Calculated properties

r2SCAN+rVV10//rev-vdW-DF2 predicts that the reaction Rh(C2H4)2(acac)* → Rh(C2H4)2* + acac* on Rh(211) precovered with 4.5 Si per nm² (1.78 nm² cell, acac: acetylacetonate) (remark: the same calculation in rev-vdW-DF2 missed its lab check on clean surfaces' barriers; the slab's lower magnetic state isn't used) has an activation energy from the adsorbed reactant of 0.67 eV and a transition-state energy referenced to the vapour-phase reactant of -3.10 eV.

RPBE//rev-vdW-DF2 predicts that the reaction Ru(Me-amd)2(CO)2* → Ru(CH3NC(CH3)NCH2)(Me-amd)(CO)2* + H* on Ru(10-15) precovered with 5.9 CO per nm² (1.69 nm² cell, Me-amd: N,N'-dimethylacetamidinate) (remark: the reactant is unbound in this method, so this means little) has an activation energy from the adsorbed reactant of 0.77 eV.